DFT results

crystal, symmetry, case, experiment, method, remark, result
KN3, No. 166, -, -, r²SCAN, -, lowest optical phonon at the zone centre (negative if imaginary) 123.8 cm⁻¹
wurtzite BeO, P63mc, at 2 GPa, "BeO (P63mc) at ambient pressure: thermal conductivity 2.1 W/(cm K) (density 2.8 g/cm3), thermal conductivity 2.2 W/(cm K) (ceramic, 99.5% BeO); BeO (bromellite, P63mc) at ambient pressure: thermal conductivity 370 W/(m K) (in the basal plane)", PBEsol, -, lowest optical phonon at the zone centre (negative if imaginary) 323.9 cm⁻¹; mean lattice thermal conductivity at 300 K 386.7 W/(m K); lattice thermal conductivity across the c axis at 300 K 387.3 W/(m K); lattice thermal conductivity along the c axis at 300 K 385.6 W/(m K); mean lattice thermal conductivity at 300 K with a single isotope of each element 394.9 W/(m K)
TaAs, No. 109, [001] axis strained uniaxially by +0.5%, -, r²SCAN+SOC, -, "energy relative to the unstrained cell 0.246 meV/atom; uniaxial stress, positive in tension 0.944 GPa"
Zr3S4Te2, No. 156, -, -, HSE06+D3(BJ), -, volume 23.5 Å³/atom
Ba2CdWO6, No. 87, under 4 GPa pressure, -, PBEsol, -, theoretical smallest direct gap 3.351 eV
Eu2AgMg, No. 38, -, -, r²SCAN, doubtful: it relaxed to a cell whose proportions differ from the given one's by over 8%, lowest optical phonon at the zone centre (negative if imaginary) 61.21 cm⁻¹
Cu2SbPS8, No. 5, -, -, rVV10, -, volume 24.8 Å³/atom
BGa2As2Sb, P3m1, -, -, r²SCAN, -, volume 21.2 Å³/atom
CdCN2, No. 119, -, -, PBEsol, -, formation energy 0.08 eV/atom
ordered Cs0.5Rb0.5MgP, No. 99, -, -, r²SCAN, -, volume 28.1 Å³/atom
ordered Si0.5Ge0.5, No. 186, -, -, PET-MAD-S 1.6 (machine-learned potential), -, lowest optical phonon at the zone centre (negative if imaginary) 64.60 cm⁻¹
MnAlPb, No. 62, -, -, r²SCAN, -, density 7.712 g/cm³; mean distance to the nearest neighbour 2.719 Å; lattice constant a 6.940 Å; lattice constant b 3.075 Å; lattice constant c 11.67 Å; mean distance from the Pb site to its 14 nearest neighbours 3.360 Å
MgLaScCd, F-43m, -, -, r²SCAN, without LO-TO splitting, highest zone-center phonon 211 cm-1
CsMgH3, No. 166, -, -, r²SCAN, -, volume 16.6 Å³/atom
BeZnSi2Sb2P2, C2, -, -, PET-OMat-S (machine-learned potential), -, bulk modulus 67 GPa
InAlTe3, No. 9, -, -, rMS-RPBEl, -, formation energy -0.40 eV/atom